First-principles data

Formula, Space group, System, Theory, Remark, Result
low-density a-InGaZnO4 model with ρ = 5.53 g·cm⁻³, -, "H atom (of a hydroxyl; nearest O at 1.020 and 1.55 Å; its O has Zn at 1.98 Å (which has 4 O), In at 2.15 Å (5 O), In at 2.49 Å (6 O)) at interstitial H (charge +1; as a hydroxyl; nearest metals Zn at 2.3 Å, Ga at 2.5 Å, In at 2.6 Å, Zn at 2.8 Å and In at 2.9 Å)", LAK on r2SCAN geometries, "such values missed their lab check, which had only other elements; a learned potential made the glass", quadrupole coupling C_Q of ²H 0.148 MHz; field-gradient asymmetry η 0.05
an adlayer of NH2 on Co/Si-terminated CoSi2(110), -, 1.21 nm² cell, rev-vdW-DF2, -, work function (6.6 per nm²) 2.57 eV; mean Bader charge per adsorbate (6.6 per nm²) -0.68 e; work function (8.2 per nm²) 2.17 eV; mean Bader charge per adsorbate (8.2 per nm²) -0.70 e; work function (9.9 per nm²) 2.17 eV; mean Bader charge per adsorbate (9.9 per nm²) -0.71 e
OH-terminated amorphous Al2O3 (7.2 OH nm⁻²), -, "reaction O-[C4H11Si]* + MoCl5 → O-MoCl4* + [C4H11Si]Cl at a full inhibitor layer of butylsilane (bound by SiH3(nBu) + H* → SiC4H11* + H2; 2.7 per nm²), 1.11 nm² cell", HSE06-D3(BJ)//r2SCAN+rVV10, not checked against measurements; an unconfirmed saddle; one patch of a glass that a learned potential made; the slab has a lower form, transition-state energy (relative to the separated reactants) -0.69 eV; activation barrier (from the adsorbed state) 0.58 eV
CF3 adsorbed on amorphous SiO2 with 4.1 OH per nm², -, "coverage 0.69 per nm², intact", rev-vdW-DF2//r2SCAN+rVV10, "the same calculation in r2SCAN+rVV10 missed its lab check; one small patch, and a learned potential made the glass; the surface is metastable, as it has a lower form; at best metastable, as a reacted form is lower in r2SCAN+rVV10", adsorption energy (negative if bound) -0.29 eV
amorphous Ga-Zn oxide (Ga:Zn = 5:1), -, "Ga atom (neighbours O at 1.90, 1.91, 1.93, 1.95 and 1.96 Å; nearest metal Ga at 2.89 Å; 4.76 Å from the defect) at an O vacancy holding one H (charge 0; as H on metal; the missing O was bonded to 2 Ga and 1 Zn; nearest metals Ga at 1.9 Å, Ga at 2.0 Å, Zn at 2.3 Å, Ga at 3.2 Å and Ga at 3.3 Å)", HSE06 on r2SCAN geometries, not checked against measurements; a learned potential made the glass; it may ionize in a larger cell; this method's Ga and In couplings were 30 to 70% too small in two measured radicals; the isotropic part lacks core polarization; this form is never the stable one in HSE06, isotropic ⁶⁹Ga hyperfine coupling 44.5 MHz; principal ⁶⁹Ga hyperfine value (smallest in size) 43.6 MHz; principal ⁶⁹Ga hyperfine value (middle in size) 43.9 MHz; principal ⁶⁹Ga hyperfine value (largest in size) 46.0 MHz
elementary step *CuCl → *Cu + *Cl on Cu(111), -, -, RPBE//rev-vdW-DF2, this method puts whole depositions too far uphill, reaction energy (each species adsorbed separately) 0.13 eV
Al3Ti, I4/mmm, "freestanding 0.23 nm (112) film, D022 structure, 1 atomic layer, 300 K, current along [1-10]", RPBE on rescaled r2SCAN geometries, not checked against measurements, ballistic conductance per width 2.62 G₀/nm; ballistic conductance per cross-sectional area 0.876 ×10¹⁵ S/m²; ratio to the bulk's ballistic conductance per area 1.83; ratio to the bulk's conductivity (at the same constant relaxation time) 1.99; share of the ballistic conductance in the majority spin channel 41 %
EtOH adsorbed on bare anatase TiO2(101), -, "coverage 0.86 per nm², intact", rev-vdW-DF2//r2SCAN+rVV10, -, adsorption energy (negative if bound) -1.06 eV